Calculated properties

crystal  space group  theory  result  experimental value
inverse perovskite LiBaF₃  -  DD-r²SCANH with spin-orbit coupling  calculated band gap E_g 11.47 eV  band gap 9.8 eV
Li₇Ag₂Ta₁₅O₄₄ (lithium silver tantalum oxide)  R3  r2SCAN  modulus of rigidity (G) 47 GPa; elastic modulus (E) 130 GPa  -
Nd-Th-Pt compound Nd₂ThPt₂  C2/m  r2SCAN  mean atomic volume 27.4 Å3/atom  -
Li-Mg-Ni compound Li₁₇Mg₁₈Ni₄  I4/mmm  r2SCAN  crystal density 1.80 g/cm^3; energy relative to competing phases 48 meV per atom; energy of cohesion 1.98 eV per atom; DOS at E_F 0.36 per eV per atom  -